Relaxed structures from a DFT study of C on Si's site at the threading edge (a-type) dislocation in SiC (P63mc)

They can include metastable forms and reference structures, such as a clean host or a free molecule. Learned potentials proposed many of the starting structures, and made any amorphous part.

The defect in the perfect supercell (C241Si239, charge +2), relaxed in r2SCAN:
480
Lattice="15.3883 -15.992 0 15.3883 15.992 0 0 0 10.0766" pbc="T T T"
C 15.389 -15.987 0.002
Si 13.887 -13.366 0.005
Si 16.89 -13.366 0.005
Si 15.388 -10.664 0.001
Si 7.695 -7.995 -0.001
Si 10.776 -8.002 -0.001
Si 13.85 -7.998 -0.001
Si 16.927 -7.998 0
Si 20.001 -8.002 -0.001
Si 6.153 -5.327 -0.001
Si 9.233 -5.331 -0.001
Si 12.31 -5.331 -0.001
Si 15.388 -5.331 -0.001
Si 18.466 -5.331 -0.001
Si 21.544 -5.331 -0.001
Si 24.624 -5.327 -0.001
Si 4.614 -2.661 0.001
Si 7.691 -2.663 -0.001
Si 10.77 -2.663 -0.001
Si 13.849 -2.664 -0.001
Si 16.928 -2.664 -0.001
Si 20.007 -2.664 -0.001
Si 23.085 -2.663 0
Si 26.163 -2.661 0.001
Si 3.023 -0.01 0.005
Si 12.307 0.002 -0.001
Si 15.388 0.002 -0.001
Si 18.469 0.002 -0.001
Si 21.553 0.002 -0.001
Si 27.754 -0.011 0.005
Si 13.849 2.669 -0.001
Si 16.928 2.669 -0.001
Si 20.008 2.668 -0.001
Si 23.089 2.667 -0.001
Si 18.466 5.336 -0.001
Si 24.626 5.328 -0.001
Si 7.694 7.997 -0.001
Si 13.867 13.383 0.004
Si 16.91 13.383 0.004
C 0 0 1.679
C 13.851 -13.329 1.884
C 16.926 -13.329 1.884
C 12.314 -10.669 1.886
C 15.388 -10.666 1.889
C 18.463 -10.669 1.886
C 7.694 -7.996 1.887
C 10.773 -8 1.887
C 13.85 -8 1.887
C 16.927 -8 1.887
C 20.004 -8 1.887
C 6.153 -5.329 1.887
C 9.232 -5.332 1.887
C 12.31 -5.333 1.887
C 15.388 -5.333 1.887
C 18.466 -5.333 1.887
C 21.544 -5.332 1.887
C 24.623 -5.329 1.887
C 4.614 -2.664 1.889
C 7.692 -2.665 1.887
C 10.77 -2.666 1.887
C 13.849 -2.667 1.887
C 16.928 -2.667 1.887
C 20.006 -2.666 1.887
C 23.085 -2.665 1.887
C 26.163 -2.664 1.889
C 3.076 0 1.884
C 6.148 0 1.886
C 9.229 0 1.887
C 12.309 0 1.887
C 15.388 0 1.887
C 18.468 0 1.887
C 21.548 0 1.887
C 24.629 0 1.886
C 27.701 0 1.884
C 4.613 2.663 1.886
C 7.691 2.665 1.886
C 10.77 2.666 1.887
C 13.849 2.666 1.887
C 16.928 2.666 1.887
C 20.006 2.666 1.887
C 23.085 2.665 1.887
C 26.164 2.663 1.886
C 6.154 5.328 1.886
C 9.233 5.332 1.887
C 12.311 5.333 1.887
C 15.388 5.333 1.887
C 18.466 5.333 1.887
C 21.544 5.332 1.887
C 24.623 5.328 1.887
C 7.695 7.996 1.887
C 10.774 8 1.886
C 13.851 8 1.886
C 16.926 8 1.886
C 20.003 8 1.886
C 12.315 10.668 1.886
C 15.388 10.667 1.885
C 18.462 10.668 1.886
C 13.851 13.329 1.883
C 16.926 13.329 1.883
Si 15.388 -14.232 2.468
Si 13.852 -11.554 2.521
Si 16.925 -11.554 2.52
Si 9.233 -8.885 2.519
Si 12.311 -8.888 2.518
Si 15.388 -8.886 2.52
Si 18.465 -8.888 2.518
Si 21.544 -8.885 2.519
Si 7.692 -6.218 2.519
Si 10.771 -6.22 2.519
Si 13.849 -6.22 2.519
Si 16.927 -6.22 2.519
Si 20.005 -6.22 2.519
Si 23.084 -6.218 2.519
Si 6.153 -3.551 2.52
Si 9.231 -3.553 2.519
Si 12.31 -3.553 2.519
Si 15.388 -3.554 2.519
Si 18.467 -3.553 2.519
Si 21.545 -3.553 2.519
Si 24.624 -3.551 2.52
Si 1.522 -0.877 2.466
Si 4.611 -0.886 2.52
Si 7.689 -0.886 2.518
Si 10.769 -0.887 2.519
Si 13.849 -0.887 2.519
Si 16.928 -0.887 2.519
Si 20.007 -0.887 2.519
Si 23.087 -0.886 2.518
Si 26.166 -0.886 2.52
Si 29.254 -0.877 2.466
Si 3.075 1.776 2.516
Si 6.153 1.778 2.518
Si 9.231 1.779 2.518
Si 12.31 1.779 2.519
Si 15.388 1.779 2.519
Si 18.467 1.779 2.519
Si 21.546 1.779 2.519
Si 24.624 1.778 2.519
Si 27.702 1.776 2.517
Si 4.615 4.441 2.518
Si 7.694 4.444 2.519
Si 10.772 4.445 2.519
Si 13.85 4.445 2.519
Si 16.927 4.445 2.519
Si 20.005 4.445 2.519
Si 23.083 4.444 2.519
Si 26.161 4.441 2.519
Si 9.235 7.111 2.518
Si 12.312 7.111 2.518
Si 15.388 7.112 2.519
Si 18.465 7.111 2.518
Si 21.542 7.111 2.518
Si 10.775 9.778 2.518
Si 13.851 9.778 2.518
Si 16.926 9.778 2.518
Si 20.001 9.778 2.518
Si 12.314 12.446 2.52
Si 15.388 12.445 2.516
Si 18.462 12.446 2.52
C 15.388 -14.233 4.377
C 13.851 -11.56 4.415
C 16.925 -11.56 4.415
C 9.232 -8.886 4.412
C 12.311 -8.891 4.412
C 15.388 -8.89 4.413
C 18.465 -8.891 4.412
C 21.545 -8.886 4.412
C 7.692 -6.219 4.412
C 10.771 -6.222 4.413
C 13.849 -6.223 4.413
C 16.928 -6.223 4.413
C 20.006 -6.222 4.413
C 23.085 -6.219 4.413
C 6.151 -3.552 4.413
C 9.231 -3.555 4.413
C 12.31 -3.556 4.413
C 15.388 -3.556 4.413
C 18.467 -3.556 4.413
C 21.546 -3.555 4.413
C 24.625 -3.552 4.413
C 1.524 -0.88 4.376
C 4.608 -0.886 4.415
C 7.689 -0.888 4.412
C 10.769 -0.889 4.412
C 13.849 -0.889 4.413
C 16.928 -0.889 4.413
C 20.008 -0.889 4.413
C 23.088 -0.888 4.413
C 26.169 -0.886 4.415
C 29.253 -0.88 4.376
C 3.077 1.776 4.409
C 6.154 1.776 4.412
C 9.232 1.777 4.412
C 12.31 1.777 4.412
C 15.388 1.777 4.412
C 18.467 1.777 4.412
C 21.545 1.777 4.412
C 24.623 1.776 4.412
C 27.7 1.776 4.41
C 4.616 4.44 4.412
C 7.694 4.442 4.412
C 10.772 4.443 4.412
C 13.85 4.443 4.412
C 16.927 4.443 4.412
C 20.005 4.443 4.412
C 23.082 4.442 4.412
C 26.161 4.44 4.412
C 9.235 7.109 4.412
C 12.312 7.109 4.412
C 15.388 7.109 4.412
C 18.465 7.109 4.412
C 21.542 7.109 4.412
C 10.776 9.776 4.412
C 13.851 9.775 4.411
C 16.926 9.775 4.411
C 20.001 9.776 4.412
C 12.318 12.444 4.415
C 15.388 12.44 4.409
C 18.459 12.444 4.415
Si 13.855 -13.343 5.032
Si 16.922 -13.343 5.032
Si 12.312 -10.67 5.039
Si 15.388 -10.669 5.039
Si 18.464 -10.67 5.039
Si 7.693 -7.998 5.037
Si 10.772 -8.001 5.038
Si 13.85 -8.002 5.038
Si 16.927 -8.002 5.038
Si 20.005 -8.001 5.038
Si 6.152 -5.331 5.037
Si 9.232 -5.334 5.038
Si 12.31 -5.335 5.038
Si 15.388 -5.335 5.038
Si 18.467 -5.335 5.038
Si 21.545 -5.334 5.038
Si 24.624 -5.331 5.038
Si 4.612 -2.665 5.039
Si 7.691 -2.667 5.038
Si 10.77 -2.668 5.038
Si 13.849 -2.668 5.038
Si 16.928 -2.668 5.038
Si 20.007 -2.668 5.038
Si 23.086 -2.667 5.038
Si 26.165 -2.665 5.039
Si 0 -0.002 5.017
Si 3.063 0 5.032
Si 6.149 -0.001 5.038
Si 9.229 -0.002 5.037
Si 12.309 -0.002 5.037
Si 15.388 -0.002 5.038
Si 18.468 -0.002 5.038
Si 21.547 -0.002 5.038
Si 24.628 -0.001 5.039
Si 27.714 0 5.032
Si 4.615 2.662 5.036
Si 7.693 2.664 5.037
Si 10.771 2.664 5.037
Si 13.849 2.664 5.037
Si 16.928 2.664 5.037
Si 20.006 2.664 5.037
Si 23.084 2.664 5.037
Si 26.162 2.662 5.036
Si 6.155 5.327 5.037
Si 9.234 5.33 5.037
Si 12.311 5.33 5.037
Si 15.388 5.33 5.037
Si 18.466 5.33 5.037
Si 21.543 5.33 5.037
Si 24.622 5.327 5.037
Si 7.695 7.994 5.037
Si 10.774 7.997 5.037
Si 13.85 7.997 5.037
Si 16.926 7.997 5.037
Si 20.003 7.997 5.037
Si 12.315 10.665 5.038
Si 15.388 10.662 5.036
Si 18.462 10.665 5.038
Si 13.859 13.336 5.032
Si 16.918 13.337 5.032
C 13.858 -13.345 6.931
C 16.918 -13.345 6.931
C 12.314 -10.67 6.927
C 15.388 -10.667 6.926
C 18.462 -10.67 6.927
C 7.694 -7.996 6.925
C 10.773 -8.001 6.926
C 13.85 -8 6.926
C 16.927 -8 6.926
C 20.004 -8.001 6.926
C 6.153 -5.329 6.925
C 9.232 -5.332 6.926
C 12.31 -5.333 6.926
C 15.388 -5.333 6.926
C 18.466 -5.333 6.926
C 21.544 -5.332 6.926
C 24.624 -5.329 6.925
C 4.612 -2.663 6.926
C 7.691 -2.665 6.926
C 10.77 -2.666 6.925
C 13.849 -2.666 6.925
C 16.928 -2.666 6.926
C 20.007 -2.666 6.926
C 23.086 -2.665 6.926
C 26.164 -2.663 6.926
C 0 0 6.893
C 3.058 0.001 6.931
C 6.146 0.001 6.927
C 9.228 0.001 6.926
C 12.309 0 6.925
C 15.388 0 6.925
C 18.468 0 6.926
C 21.549 0.001 6.926
C 24.631 0.001 6.927
C 27.719 0.001 6.931
C 4.612 2.662 6.922
C 7.691 2.665 6.925
C 10.77 2.666 6.925
C 13.849 2.667 6.925
C 16.928 2.667 6.925
C 20.006 2.666 6.925
C 23.086 2.665 6.925
C 26.165 2.662 6.923
C 6.154 5.328 6.925
C 9.233 5.332 6.925
C 12.311 5.333 6.925
C 15.388 5.333 6.925
C 18.466 5.333 6.925
C 21.544 5.332 6.925
C 24.623 5.328 6.925
C 7.695 7.996 6.925
C 10.774 8 6.926
C 13.851 8.001 6.925
C 16.926 8.001 6.925
C 20.002 8 6.926
C 12.316 10.67 6.926
C 15.388 10.668 6.922
C 18.461 10.67 6.926
C 13.861 13.344 6.931
C 16.916 13.344 6.931
Si 12.32 -12.453 7.555
Si 18.457 -12.453 7.555
Si 15.388 -12.444 7.56
Si 10.775 -9.781 7.557
Si 13.851 -9.779 7.558
Si 16.926 -9.779 7.558
Si 20.001 -9.781 7.557
Si 9.234 -7.112 7.557
Si 12.311 -7.112 7.557
Si 15.388 -7.112 7.558
Si 18.466 -7.112 7.557
Si 21.543 -7.112 7.557
Si 4.614 -4.441 7.557
Si 7.693 -4.444 7.557
Si 10.771 -4.445 7.557
Si 13.849 -4.445 7.557
Si 16.927 -4.445 7.557
Si 20.006 -4.445 7.557
Si 23.084 -4.444 7.558
Si 26.163 -4.441 7.558
Si 3.074 -1.776 7.56
Si 6.151 -1.778 7.558
Si 9.23 -1.778 7.557
Si 12.309 -1.778 7.557
Si 15.388 -1.779 7.557
Si 18.467 -1.779 7.557
Si 21.546 -1.778 7.558
Si 24.625 -1.778 7.558
Si 27.703 -1.776 7.56
Si 1.5 0.864 7.583
Si 4.6 0.885 7.555
Si 7.686 0.887 7.557
Si 10.768 0.888 7.557
Si 13.848 0.888 7.557
Si 16.928 0.888 7.557
Si 20.008 0.888 7.557
Si 23.09 0.887 7.557
Si 26.176 0.885 7.555
Si 29.276 0.864 7.583
Si 6.15 3.549 7.556
Si 24.626 3.549 7.556
Si 9.231 3.553 7.557
Si 12.31 3.554 7.557
Si 15.388 3.554 7.557
Si 18.467 3.554 7.557
Si 21.546 3.553 7.557
Si 7.693 6.217 7.557
Si 10.772 6.221 7.557
Si 13.85 6.221 7.557
Si 16.927 6.221 7.557
Si 20.004 6.221 7.557
Si 23.084 6.217 7.557
Si 9.234 8.884 7.557
Si 12.314 8.89 7.557
Si 15.388 8.89 7.556
Si 18.463 8.89 7.557
Si 21.543 8.884 7.557
Si 13.856 11.563 7.554
Si 16.921 11.563 7.554
Si 15.388 14.258 7.583
C 12.336 -12.474 9.448
C 18.441 -12.474 9.448
C 4.572 0.885 9.448
C 26.205 0.885 9.448
C 15.389 8.898 9.45
C 13.868 11.591 9.448
C 16.909 11.591 9.447
C 15.388 -12.438 9.451
C 10.781 -9.786 9.451
C 13.852 -9.778 9.451
C 16.925 -9.778 9.451
C 19.995 -9.786 9.451
C 9.236 -7.112 9.451
C 12.312 -7.11 9.451
C 15.388 -7.111 9.451
C 18.465 -7.11 9.451
C 21.541 -7.112 9.451
C 4.614 -4.437 9.451
C 7.693 -4.442 9.451
C 10.771 -4.443 9.451
C 13.849 -4.443 9.451
C 16.927 -4.443 9.451
C 20.006 -4.443 9.451
C 23.084 -4.442 9.451
C 26.163 -4.437 9.451
C 3.078 -1.777 9.451
C 6.151 -1.776 9.451
C 9.23 -1.776 9.451
C 12.309 -1.777 9.451
C 15.388 -1.777 9.451
C 18.468 -1.777 9.451
C 21.547 -1.776 9.451
C 24.626 -1.776 9.451
C 27.698 -1.777 9.451
C 1.363 0.787 9.515
C 29.414 0.787 9.515
C 7.678 0.888 9.451
C 10.766 0.889 9.451
C 13.848 0.89 9.451
C 16.929 0.89 9.451
C 20.011 0.889 9.451
C 23.099 0.888 9.451
C 6.145 3.549 9.45
C 24.632 3.548 9.45
C 9.229 3.555 9.451
C 12.309 3.557 9.451
C 15.388 3.557 9.451
C 18.468 3.556 9.451
C 21.548 3.555 9.451
C 7.691 6.218 9.451
C 10.773 6.225 9.451
C 13.85 6.226 9.451
C 16.927 6.226 9.451
C 20.004 6.225 9.451
C 23.086 6.218 9.451
C 9.233 8.886 9.451
C 12.317 8.901 9.451
C 18.46 8.901 9.451
C 21.544 8.886 9.451
C 15.389 14.418 9.514
Si 12.323 -10.68 10.075
Si 18.454 -10.68 10.075
Si 6.132 0.001 10.075
Si 9.224 0.002 10.075
Si 24.645 0.001 10.075
Si 4.603 2.659 10.075
Si 7.688 2.667 10.075
Si 10.769 2.668 10.075
Si 26.174 2.659 10.075
Si 6.151 5.328 10.075
Si 9.232 5.334 10.075
Si 12.311 5.336 10.075
Si 15.388 5.337 10.075
Si 21.544 5.334 10.075
Si 10.776 8.006 10.075
Si 13.852 8.006 10.075
Si 16.925 8.006 10.075
Si 20.001 8.006 10.075
Si 12.322 10.685 10.075
Si 15.388 10.68 10.074
Si 18.455 10.685 10.075

The defect in the perfect supercell (C241Si239, charge -2), relaxed in r2SCAN:
480
Lattice="15.3883 -15.992 0 15.3883 15.992 0 0 0 10.0766" pbc="T T T"
Si 13.887 -13.369 0.001
Si 16.888 -13.369 0.001
Si 3.019 -0.011 0.001
Si 27.756 -0.01 0.001
Si 13.868 13.383 0.001
Si 16.907 13.383 0.001
C 0.001 0.001 1.679
C 13.851 -13.329 1.883
C 16.926 -13.328 1.883
C 12.316 -10.667 1.885
C 15.39 -10.664 1.888
C 18.464 -10.667 1.885
C 7.694 -7.995 1.886
C 10.773 -7.999 1.886
C 13.85 -7.998 1.887
C 16.927 -7.999 1.887
C 20.004 -7.999 1.886
C 6.155 -5.328 1.886
C 9.234 -5.331 1.886
C 12.312 -5.331 1.886
C 15.39 -5.332 1.886
C 18.468 -5.332 1.886
C 21.546 -5.331 1.886
C 24.625 -5.329 1.886
C 4.614 -2.663 1.887
C 7.692 -2.665 1.886
C 10.77 -2.665 1.886
C 13.849 -2.666 1.886
C 16.928 -2.665 1.886
C 20.007 -2.665 1.886
C 23.086 -2.664 1.887
C 26.163 -2.663 1.888
C 3.077 0.001 1.883
C 6.149 0.001 1.885
C 9.23 0.001 1.886
C 12.31 0.001 1.886
C 15.39 0.001 1.886
C 18.47 0.001 1.886
C 21.549 0.001 1.886
C 24.63 0.001 1.885
C 27.703 0.001 1.883
C 4.613 2.663 1.885
C 7.691 2.666 1.886
C 10.77 2.666 1.886
C 13.849 2.667 1.886
C 16.928 2.667 1.886
C 20.007 2.667 1.886
C 23.085 2.666 1.886
C 26.164 2.664 1.886
C 6.155 5.329 1.886
C 9.234 5.333 1.886
C 12.312 5.333 1.886
C 15.39 5.334 1.886
C 18.468 5.333 1.886
C 21.546 5.333 1.886
C 24.625 5.329 1.886
C 7.694 7.996 1.886
C 10.774 8 1.886
C 13.85 8 1.885
C 16.927 8 1.886
C 20.003 8 1.886
C 12.316 10.669 1.885
C 15.39 10.667 1.884
C 18.464 10.669 1.885
C 13.851 13.33 1.883
C 16.926 13.329 1.882
Si 15.388 -14.237 2.466
Si 13.853 -11.556 2.518
Si 16.925 -11.556 2.519
Si 9.233 -8.887 2.517
Si 12.312 -8.891 2.517
Si 15.389 -8.889 2.519
Si 18.465 -8.891 2.517
Si 21.544 -8.887 2.518
Si 7.693 -6.218 2.517
Si 10.772 -6.221 2.516
Si 13.85 -6.221 2.517
Si 16.928 -6.221 2.517
Si 20.006 -6.221 2.517
Si 23.085 -6.218 2.517
Si 6.152 -3.553 2.518
Si 9.23 -3.555 2.518
Si 12.309 -3.556 2.518
Si 15.388 -3.556 2.518
Si 18.467 -3.555 2.518
Si 21.546 -3.555 2.518
Si 24.625 -3.553 2.519
Si 1.521 -0.878 2.464
Si 4.609 -0.886 2.518
Si 7.689 -0.887 2.515
Si 10.769 -0.887 2.517
Si 13.849 -0.888 2.517
Si 16.929 -0.887 2.517
Si 20.009 -0.887 2.517
Si 23.09 -0.886 2.517
Si 26.169 -0.887 2.518
Si 29.257 -0.877 2.466
Si 3.074 1.774 2.515
Si 6.151 1.776 2.517
Si 9.23 1.777 2.517
Si 12.309 1.777 2.518
Si 15.389 1.777 2.518
Si 18.468 1.777 2.518
Si 21.547 1.777 2.518
Si 24.625 1.776 2.518
Si 27.704 1.774 2.516
Si 4.615 4.44 2.517
Si 7.694 4.443 2.517
Si 10.772 4.444 2.517
Si 13.85 4.445 2.517
Si 16.928 4.445 2.517
Si 20.006 4.445 2.517
Si 23.084 4.443 2.516
Si 26.163 4.44 2.517
Si 9.235 7.109 2.517
Si 12.312 7.11 2.517
Si 15.389 7.11 2.517
Si 18.465 7.11 2.517
Si 21.542 7.109 2.517
Si 10.777 9.778 2.517
Si 13.852 9.778 2.517
Si 16.927 9.779 2.517
Si 20.002 9.778 2.515
Si 12.316 12.444 2.519
Si 15.389 12.443 2.515
Si 18.461 12.444 2.518
C 15.387 -14.235 4.376
C 13.85 -11.56 4.414
C 16.925 -11.56 4.414
C 9.232 -8.888 4.412
C 12.311 -8.892 4.413
C 15.388 -8.891 4.413
C 18.464 -8.892 4.412
C 21.544 -8.888 4.412
C 7.691 -6.22 4.412
C 10.77 -6.223 4.411
C 13.848 -6.223 4.412
C 16.926 -6.223 4.412
C 20.005 -6.223 4.412
C 23.083 -6.22 4.412
C 6.151 -3.554 4.412
C 9.23 -3.556 4.412
C 12.309 -3.557 4.412
C 15.388 -3.557 4.413
C 18.466 -3.557 4.413
C 21.545 -3.556 4.412
C 24.625 -3.554 4.413
C 1.523 -0.881 4.374
C 4.608 -0.887 4.414
C 7.688 -0.889 4.411
C 10.768 -0.89 4.412
C 13.848 -0.89 4.411
C 16.927 -0.89 4.412
C 20.006 -0.89 4.412
C 23.087 -0.889 4.412
C 26.166 -0.887 4.413
C 29.251 -0.881 4.376
C 3.075 1.774 4.41
C 6.152 1.775 4.411
C 9.231 1.775 4.412
C 12.309 1.775 4.412
C 15.388 1.775 4.412
C 18.466 1.776 4.412
C 21.545 1.775 4.412
C 24.623 1.775 4.412
C 27.7 1.773 4.41
C 4.614 4.439 4.411
C 7.693 4.441 4.411
C 10.771 4.442 4.411
C 13.849 4.442 4.411
C 16.926 4.442 4.411
C 20.004 4.442 4.411
C 23.081 4.441 4.411
C 26.16 4.439 4.411
C 9.234 7.107 4.412
C 12.311 7.108 4.412
C 15.388 7.107 4.412
C 18.465 7.107 4.412
C 21.541 7.107 4.412
C 10.775 9.775 4.412
C 13.849 9.774 4.41
C 16.925 9.774 4.411
C 20 9.775 4.411
C 12.316 12.442 4.414
C 15.388 12.439 4.41
C 18.459 12.442 4.414
Si 13.858 -13.34 5.033
Si 16.918 -13.341 5.033
Si 12.313 -10.671 5.038
Si 15.387 -10.672 5.039
Si 18.463 -10.67 5.038
Si 7.693 -7.996 5.037
Si 10.773 -8 5.037
Si 13.849 -8.001 5.037
Si 16.927 -8 5.037
Si 20.003 -8 5.037
Si 6.152 -5.332 5.036
Si 9.231 -5.334 5.036
Si 12.309 -5.336 5.037
Si 15.388 -5.335 5.037
Si 18.466 -5.336 5.037
Si 21.544 -5.334 5.037
Si 24.623 -5.332 5.037
Si 4.61 -2.663 5.038
Si 7.691 -2.665 5.037
Si 10.769 -2.666 5.037
Si 13.849 -2.666 5.037
Si 16.927 -2.667 5.037
Si 20.007 -2.666 5.037
Si 23.085 -2.665 5.037
Si 26.167 -2.662 5.039
Si 0 -0.003 5.016
Si 3.061 -0.004 5.032
Si 6.147 -0.002 5.037
Si 9.227 -0.002 5.036
Si 12.308 -0.002 5.036
Si 15.387 -0.002 5.036
Si 18.467 -0.002 5.036
Si 21.547 -0.003 5.037
Si 24.628 -0.001 5.038
Si 27.713 -0.004 5.033
Si 4.613 2.663 5.035
Si 7.69 2.665 5.037
Si 10.77 2.666 5.036
Si 13.849 2.666 5.037
Si 16.928 2.666 5.037
Si 20.006 2.666 5.037
Si 23.086 2.665 5.037
Si 26.163 2.663 5.036
Si 6.153 5.326 5.036
Si 9.232 5.33 5.036
Si 12.31 5.33 5.036
Si 15.388 5.331 5.036
Si 18.465 5.33 5.036
Si 21.543 5.33 5.036
Si 24.622 5.326 5.036
Si 7.695 7.996 5.037
Si 10.773 7.999 5.037
Si 13.851 8 5.037
Si 16.926 8 5.037
Si 20.003 8 5.037
Si 12.314 10.665 5.038
Si 15.387 10.663 5.035
Si 18.461 10.665 5.037
Si 13.856 13.34 5.033
Si 16.92 13.341 5.032
C 13.86 -13.346 6.931
C 16.92 -13.347 6.931
C 12.315 -10.671 6.927
C 15.389 -10.666 6.926
C 18.462 -10.671 6.927
C 7.696 -7.998 6.924
C 10.774 -8.001 6.925
C 13.851 -8.001 6.925
C 16.928 -8 6.925
C 20.005 -8.002 6.925
C 6.153 -5.33 6.925
C 9.232 -5.332 6.925
C 12.31 -5.332 6.925
C 15.389 -5.333 6.925
C 18.467 -5.332 6.925
C 21.545 -5.332 6.925
C 24.624 -5.33 6.925
C 4.615 -2.665 6.925
C 7.692 -2.666 6.924
C 10.772 -2.667 6.925
C 13.85 -2.667 6.925
C 16.93 -2.667 6.925
C 20.008 -2.666 6.925
C 23.088 -2.666 6.925
C 26.166 -2.664 6.926
C 0.001 -0.001 6.894
C 3.057 0.001 6.93
C 6.145 0.001 6.926
C 9.228 0 6.925
C 12.309 0 6.925
C 15.389 0 6.925
C 18.468 0 6.925
C 21.549 0.001 6.925
C 24.632 0.001 6.927
C 27.72 0.001 6.931
C 4.613 2.661 6.922
C 7.692 2.664 6.924
C 10.771 2.665 6.924
C 13.851 2.665 6.925
C 16.929 2.666 6.925
C 20.008 2.665 6.924
C 23.087 2.664 6.925
C 26.167 2.661 6.922
C 6.154 5.328 6.924
C 9.233 5.332 6.925
C 12.311 5.332 6.925
C 15.389 5.333 6.925
C 18.466 5.333 6.925
C 21.544 5.332 6.925
C 24.624 5.328 6.925
C 7.696 7.995 6.925
C 10.776 7.999 6.925
C 13.852 7.999 6.924
C 16.928 7.999 6.924
C 20.004 7.999 6.925
C 12.317 10.669 6.927
C 15.389 10.668 6.922
C 18.46 10.669 6.926
C 13.863 13.343 6.931
C 16.918 13.343 6.929
Si 12.322 -12.457 7.552
Si 18.455 -12.457 7.552
Si 15.389 -12.446 7.552
Si 10.776 -9.778 7.556
Si 13.852 -9.776 7.556
Si 16.925 -9.777 7.557
Si 20.001 -9.778 7.555
Si 9.235 -7.113 7.554
Si 12.312 -7.112 7.552
Si 15.389 -7.114 7.554
Si 18.466 -7.112 7.552
Si 21.543 -7.113 7.554
Si 4.614 -4.437 7.556
Si 7.691 -4.44 7.556
Si 10.771 -4.442 7.556
Si 13.849 -4.442 7.556
Si 16.928 -4.442 7.556
Si 20.006 -4.442 7.556
Si 23.086 -4.44 7.556
Si 26.163 -4.437 7.557
Si 3.074 -1.776 7.552
Si 6.15 -1.779 7.554
Si 9.23 -1.778 7.552
Si 12.309 -1.779 7.554
Si 15.389 -1.779 7.553
Si 18.468 -1.779 7.554
Si 21.548 -1.778 7.552
Si 24.627 -1.779 7.555
Si 27.705 -1.776 7.552
Si 1.503 0.869 7.582
Si 4.596 0.888 7.554
Si 7.686 0.89 7.555
Si 10.767 0.89 7.556
Si 13.849 0.891 7.556
Si 16.928 0.891 7.556
Si 20.01 0.891 7.556
Si 23.091 0.89 7.556
Si 26.181 0.889 7.554
Si 29.275 0.869 7.584
Si 6.15 3.549 7.551
Si 24.629 3.549 7.551
Si 9.23 3.552 7.553
Si 12.31 3.554 7.552
Si 15.389 3.554 7.553
Si 18.468 3.554 7.553
Si 21.548 3.552 7.553
Si 7.691 6.219 7.556
Si 10.773 6.224 7.555
Si 13.849 6.225 7.556
Si 16.928 6.225 7.555
Si 20.005 6.224 7.556
Si 23.086 6.22 7.556
Si 9.235 8.884 7.552
Si 12.314 8.89 7.554
Si 15.389 8.891 7.551
Si 18.463 8.89 7.553
Si 21.544 8.884 7.552
Si 13.859 11.569 7.554
Si 16.919 11.569 7.554
Si 15.389 14.255 7.58
C 12.335 -12.472 9.447
C 18.439 -12.472 9.447
C 15.387 -12.436 9.448
C 9.234 -7.111 9.45
C 12.31 -7.109 9.449
C 15.387 -7.109 9.45
C 18.464 -7.109 9.449
C 21.54 -7.111 9.45
C 3.077 -1.776 9.448
C 6.149 -1.776 9.449
C 9.229 -1.776 9.449
C 12.308 -1.775 9.45
C 15.387 -1.776 9.449
C 18.467 -1.775 9.45
C 21.546 -1.776 9.449
C 24.625 -1.776 9.45
C 27.698 -1.776 9.448
C 4.572 0.884 9.448
C 26.204 0.885 9.449
C 6.143 3.549 9.448
C 24.631 3.549 9.448
C 9.227 3.555 9.449
C 12.308 3.557 9.449
C 15.387 3.558 9.45
C 18.467 3.557 9.449
C 21.547 3.555 9.449
C 9.232 8.887 9.449
C 12.316 8.901 9.45
C 15.387 8.899 9.448
C 18.459 8.9 9.449
C 21.543 8.887 9.449
C 13.866 11.591 9.448
C 16.91 11.591 9.448
C 10.781 -9.785 9.451
C 13.851 -9.776 9.451
C 16.924 -9.777 9.451
C 19.995 -9.785 9.45
C 4.613 -4.437 9.45
C 7.692 -4.442 9.451
C 10.77 -4.442 9.45
C 13.849 -4.442 9.451
C 16.927 -4.442 9.451
C 20.005 -4.442 9.45
C 23.084 -4.442 9.451
C 26.162 -4.438 9.451
C 1.364 0.789 9.512
C 29.412 0.79 9.512
C 7.676 0.889 9.45
C 10.765 0.89 9.45
C 13.847 0.891 9.45
C 16.928 0.89 9.45
C 20.011 0.89 9.451
C 23.099 0.889 9.451
C 7.69 6.218 9.45
C 10.771 6.225 9.45
C 13.849 6.226 9.45
C 16.926 6.226 9.45
C 20.004 6.225 9.451
C 23.086 6.218 9.45
C 15.388 14.419 9.511
Si 12.324 -10.681 10.073
Si 15.387 -10.666 10.075
Si 18.453 -10.68 10.073
Si 7.694 -7.996 10.073
Si 10.774 -8.003 10.073
Si 13.849 -7.999 10.074
Si 16.926 -8 10.074
Si 20 -8.003 10.073
Si 6.152 -5.328 10.074
Si 9.232 -5.332 10.074
Si 12.309 -5.332 10.074
Si 15.388 -5.332 10.074
Si 18.466 -5.332 10.074
Si 21.544 -5.332 10.074
Si 24.624 -5.328 10.074
Si 4.611 -2.662 10.075
Si 7.689 -2.663 10.074
Si 10.768 -2.664 10.073
Si 13.848 -2.665 10.074
Si 16.927 -2.665 10.074
Si 20.007 -2.664 10.074
Si 23.086 -2.663 10.074
Si 26.165 -2.662 10.075
C 0 0.002 10.071
Si 6.131 -0.001 10.073
Si 9.222 0.001 10.073
Si 12.307 0.001 10.074
Si 15.388 0.001 10.074
Si 18.47 0.001 10.074
Si 21.554 0.001 10.073
Si 24.646 0 10.073
Si 4.599 2.657 10.072
Si 7.685 2.666 10.073
Si 10.767 2.668 10.073
Si 13.848 2.669 10.073
Si 16.927 2.669 10.073
Si 20.008 2.668 10.074
Si 23.09 2.666 10.073
Si 26.175 2.658 10.073
Si 6.15 5.326 10.073
Si 9.231 5.333 10.073
Si 12.31 5.335 10.073
Si 15.388 5.336 10.073
Si 18.466 5.335 10.073
Si 21.545 5.333 10.073
Si 24.626 5.326 10.074
Si 7.693 7.996 10.073
Si 10.775 8.005 10.073
Si 13.851 8.006 10.073
Si 16.924 8.006 10.073
Si 20 8.005 10.073
Si 12.322 10.684 10.072
Si 15.388 10.681 10.072
Si 18.456 10.683 10.073
